Calculated properties

Within RPBE + harmonic transition-state theory on rescaled rev-vdW-DF2 geometries and vibrations, O diffusion away from the bulk at the Si-terminated IrSi(011) surface (axes b < a < c, 1.3 O atoms/nm², from its most stable site 2.15 to 4.3 Å deep to that up to 2.15 Å deep) (remark: not checked against measurements; a whole plane shifted sideways, so it may depend on the slab's size) is found to have a log₁₀(k/s⁻¹) at 200 °C of 7.5, a log₁₀(k/s⁻¹) at 300 °C of 8.4 and a log₁₀(k/s⁻¹) at 400 °C of 9.0. Within transition-state theory on r2SCAN-D4//PBE0-D3(BJ) with Lindemann falloff, the gas-phase reaction Al(CH3CH(CH2)CH3)2(Me-amd) → Al(CH3CH(CH2)CH2)(Me-amd) + CH3CH(CH3)CH3 (Me-amd: N,N'-dimethylacetamidinate) (remark: the same calculation in ωB97M-V missed its lab check on main-group rates) is found to have a base-10 logarithm of the reaction rate constant in s⁻¹ at 300 °C in N2 at 100 Pa of -8.0.